Formula & Symmetry & Method & Result \\
\hline
SrPt$_{2}$Al$_{4}$ & Pnma & DFT-r2SCAN & average volume of strontium atoms by Bader partitioning 16.6 Å^3; average volume of platinum atoms by Bader partitioning 35.6 Å^3; average volume of aluminum atoms by Bader partitioning 10.0 Å^3 \\
PdRhSe$_{4}$ & P2/m & r2SCAN+rVV10 & average volume of palladium atoms by Bader partitioning 15.8 Å^3; average volume of rhodium atoms by Bader partitioning 15.3 Å^3; average volume of selenium atoms by Bader partitioning 21.7 Å^3 \\
KAg$_{2}$SbBr$_{8}$ & P-1 & r2SCAN+rVV10 & average volume of potassium atoms by Bader partitioning 23.3 Å^3; average volume of silver atoms by Bader partitioning 21.7 Å^3; average volume of antimony atoms by Bader partitioning 17.8 Å^3; average volume of bromine atoms by Bader partitioning 35.2 Å^3 \\
Ta$_{3}$Nb$_{8}$Pt$_{2}$ & P-1 & DFT-r2SCAN & average volume of tantalum atoms by Bader partitioning 17.2 Å^3; average volume of niobium atoms by Bader partitioning 16.3 Å^3; average volume of platinum atoms by Bader partitioning 22.4 Å^3 \\
C$_{7}$H$_{17}$Cl$_{2}$F$_{3}$N$_{2}$O$_{4}$Pt & P-1 & r2SCAN+rVV10 & average volume of nitrogen atoms by Bader partitioning 9.5 Å^3; average volume of hydrogen atoms by Bader partitioning 5.0 Å^3; average volume of platinum atoms by Bader partitioning 13.3 Å^3; average volume of carbon atoms by Bader partitioning 7.0 Å^3; average volume of oxygen atoms by Bader partitioning 15.1 Å^3; average volume of chlorine atoms by Bader partitioning 30.8 Å^3 \\
Rb2SnGe3O9 & P63/m & DFT-r2SCAN & average volume of rubidium atoms by Bader partitioning 26.1 Å^3; average volume of tin atoms by Bader partitioning 9.6 Å^3; average volume of germanium atoms by Bader partitioning 8.0 Å^3; average volume of oxygen atoms by Bader partitioning 16.3 Å^3 \\
CaIn & Pm-3m & DFT-r2SCAN & average volume of calcium atoms by Bader partitioning 15.6 Å^3; average volume of indium atoms by Bader partitioning 41.0 Å^3 \\
Mg$_{14}$CrBi & Amm2 & DFT-r2SCAN & average volume of magnesium atoms by Bader partitioning 15.6 Å^3; average volume of chromium atoms by Bader partitioning 49.2 Å^3; average volume of bismuth atoms by Bader partitioning 47.9 Å^3 \\